AgCu (P4/mmm) by DFT-LDA (remark: doubtful) => mean Fermi velocity 12.16 10⁵ m/s